BaSb<sub>4</sub>O<sub>6</sub> (space group No. 123) by PBEsol → V/N 15.8 Å3/atom